Calculated properties

Crystal, Symmetry, System, Theory, Remark, Result
MnAl₂, #63, "Pb at the Al position (next to 6 Al and 6 Mn), 1 in 24", r2SCAN, not the ground state, lattice parameter a 3.745 Å; unit-cell edge length b 12.20 Å; unit-cell parameter c 3.766 Å; mean distance between the dopant and its 12 nearest neighbours 2.814 Å; ΔV/V (per-atom volumes) 2.878 %
rock-salt ZnO, -, "N at the O position, 12.5% N", r2SCAN, -, lattice parameter a 4.277 Å; mean distance between the dopant and its 6 nearest neighbours 2.103 Å; ΔV/V (per-atom volumes) -0.136 %
Hg₈STe₇, #42, -, r2SCAN, -, lattice parameter a 9.192 Å; unit-cell edge length b 18.38 Å; unit-cell parameter c 12.94 Å
Ca₈As₅Se, #82, "Si at the As position (site 1 of 2), 1 in 10", r2SCAN, -, lattice parameter a 8.941 Å; unit-cell parameter c 8.912 Å; mean distance between the dopant and its 8 nearest neighbours 3.148 Å; ΔV/V (per-atom volumes) 0.453 %
Ag₆TaNbTe₈, #115, -, r2SCAN, -, lattice parameter a 9.093 Å; unit-cell parameter c 6.429 Å
NbMo₃S₄Se₄, #25, -, r2SCAN+D3(BJ), -, lattice parameter a 3.280 Å; unit-cell edge length b 12.55 Å; unit-cell parameter c 5.676 Å
HgZnSSe, #6, "Sb at the Zn position (site 1 of 3), 1 in 6", r2SCAN, -, lattice parameter a 7.353 Å; unit-cell edge length b 4.096 Å; unit-cell parameter c 9.974 Å; mean distance between the dopant and its 4 nearest neighbours 2.699 Å; ΔV/V (per-atom volumes) 3.371 %
NiAs-type AlP, -, "Au at the Al position, 1 in 18", r2SCAN, -, lattice parameter a 3.594 Å; unit-cell parameter c 5.746 Å; mean distance between the dopant and its 6 nearest neighbours 2.564 Å; ΔV/V (per-atom volumes) 0.875 %
NpCo2, Fd-3m, "La substituting for Np, 12.5% La", PBEsol, -, lattice parameter a 6.845 Å; mean distance between the dopant and its 16 nearest neighbours 2.930 Å; ΔV/V (per-atom volumes) 2.012 %
W2IrCo, P4/mmm, "Cu substituting for Co, 1 in 8", r2SCAN, -, lattice parameter a 3.806 Å; unit-cell parameter c 3.861 Å; mean distance between the dopant and its 12 nearest neighbours 2.724 Å; ΔV/V (per-atom volumes) 0.323 %
MoGa₃, #136, "Al at the Ga position (3-fold site), 1 in 24", r2SCAN, -, lattice parameter a 6.483 Å; unit-cell parameter c 7.374 Å; mean distance between the dopant and its 3 nearest neighbours 2.664 Å; ΔV/V (per-atom volumes) -0.024 %
ThTa₂O₇, #12, "N at the O position (site 1 of 7), 1 in 28", r2SCAN, -, lattice parameter a 15.52 Å; unit-cell edge length b 3.907 Å; unit-cell parameter c 8.354 Å; mean distance between the dopant and its 2 nearest neighbours 2.013 Å; ΔV/V (per-atom volumes) 0.739 %
ZrCu4Al8, C2/m, "Cd substituting for Al (12-fold site), 1 in 16", r2SCAN, -, lattice parameter a 10.00 Å; unit-cell edge length b 8.704 Å; unit-cell parameter c 5.089 Å; mean distance between the dopant and its 12 nearest neighbours 2.793 Å; ΔV/V (per-atom volumes) 1.527 %
CuI, #164, "Te at the I position, 1 in 18", r2SCAN+D3(BJ), -, lattice parameter a 4.095 Å; unit-cell parameter c 7.196 Å; mean distance between the dopant and its 4 nearest neighbours 2.541 Å; ΔV/V (per-atom volumes) -0.145 %
CaCuAs, #187, -, r2SCAN, -, lattice parameter a 4.104 Å; unit-cell parameter c 4.144 Å
Hf₂NbSnS₈, #10, -, r2SCAN+D3(BJ), -, lattice parameter a 5.875 Å; unit-cell edge length b 3.559 Å; unit-cell parameter c 12.52 Å
KBrF₄, #140, "Na at the K position, 1 in 4", r2SCAN, -, lattice parameter a 6.085 Å; unit-cell parameter c 10.82 Å; ΔV/V (per-atom volumes) -4.796 %
USbBi, #129, "Cd at the Bi position, 1 in 8", PBEsol, -, lattice parameter a 4.336 Å; unit-cell parameter c 8.606 Å; mean distance between the dopant and its 12 nearest neighbours 3.363 Å; ΔV/V (per-atom volumes) -1.105 %
CaFe₆Ge₆, #191, -, PBEsol, doubtful, lattice parameter a 4.997 Å; unit-cell parameter c 8.002 Å
scrutinyite-type SnO₂, -, "Si at the O position, 1 in 16", r2SCAN, -, lattice parameter a 4.688 Å; unit-cell edge length b 6.016 Å; unit-cell parameter c 5.416 Å; ΔV/V (per-atom volumes) 7.191 %
Zr₃GeO₈, #121, "Fe at the Ge position, 1 in 4", HSE06, -, lattice parameter a 5.011 Å; unit-cell parameter c 10.46 Å; mean distance between the dopant and its 4 nearest neighbours 1.792 Å; ΔV/V (per-atom volumes) 0.435 %
NbIr, Pmma, "Mg substituting for Nb (site 2 of 2), 1 in 12", r2SCAN, -, lattice parameter a 13.73 Å; unit-cell edge length b 2.885 Å; unit-cell parameter c 4.806 Å; mean distance between the dopant and its 12 nearest neighbours 2.828 Å; ΔV/V (per-atom volumes) -0.176 %
BaH₄O₂I₂, #15, "Te at the I position, 1 in 8", HSE06, -, lattice parameter a 11.25 Å; unit-cell edge length b 7.702 Å; unit-cell parameter c 8.580 Å; mean distance between the dopant and its 2 nearest neighbours 2.656 Å; ΔV/V (per-atom volumes) 0.234 %
PtCu₃Zn₄, #51, "Ga at the Zn position (site 2 of 2), 1 in 16", r2SCAN, -, lattice parameter a 8.580 Å; unit-cell edge length b 5.460 Å; unit-cell parameter c 4.446 Å; mean distance between the dopant and its 12 nearest neighbours 2.653 Å; ΔV/V (per-atom volumes) 0.255 %
CaRuCoSi₂, #119, -, r2SCAN, -, lattice parameter a 4.028 Å; unit-cell parameter c 9.801 Å
Cu₃Al, #223, -, r2SCAN, -, lattice parameter a 4.610 Å
Ni2GeO4, Fd-3m, "Nb substituting for Ge, 1 in 4", r2SCAN, -, lattice parameter a 8.296 Å; mean distance between the dopant and its 4 nearest neighbours 1.887 Å; ΔV/V (per-atom volumes) 2.731 %
MgIrAgIn, F-43m, -, r2SCAN, -, lattice parameter a 6.485 Å
L12 CrPt3, Pm-3m, "Fe substituting for Pt, 1 in 24", PBEsol, -, lattice parameter a 3.854 Å; mean distance between the dopant and its 12 nearest neighbours 2.693 Å; ΔV/V (per-atom volumes) -0.621 %
6R-TaS₂, -, "Li at the Ta position (site 2 of 2), 1 in 8", r2SCAN+D3(BJ), -, lattice parameter a 3.360 Å; unit-cell parameter c 35.36 Å; mean distance between the dopant and its 6 nearest neighbours 2.539 Å; ΔV/V (per-atom volumes) -0.047 %
Sc₂BiSbTe₆, -, "P at the Te position (site 1 of 6) in a sheet, 1 in 12", r2SCAN, -, lattice parameter a 4.253 Å; unit-cell edge length b 7.370 Å; separation of the outermost nuclei along the surface normal 7.192 Å; mean distance between the dopant and its 3 nearest neighbours 2.596 Å; relative variation of the area per atom -0.400 %
Mn5Si3-type Zr₅Si₃, -, "Pb at the Si position, 8.33% Pb", r2SCAN, -, lattice parameter a 8.041 Å; unit-cell parameter c 5.604 Å; mean distance between the dopant and its 11 nearest neighbours 3.027 Å; ΔV/V (per-atom volumes) 1.907 %